| formula | space group | system | method | remark | result |
|---|---|---|---|---|---|
| (100)-oriented PdNiSi2 surface | P21, monoclinic | 13.4 Å slab | PBEsol | - | WF 4.93 eV |
| Sc3In3Ga2BAl3N12 | P3, trigonal | - | r2SCAN+D3(BJ)-ATM | - | directionally averaged hole effective mass (harmonic mean) 0.803 m_0; Sc3Ga5BAl3N12–Sc3In5BAl3N12 mixing energy (P31m endmembers as reference) 8.919 meV atom⁻¹ |
| RhCo | R-3m, rhombohedral | - | PBEsol | doubtful | spin polarization near the Fermi level -27.72 % |
| TiVGe4 | F222 | (110) surface, 8.5 Å film | PBEsol | - | surface energy γ 1.81 J/m² |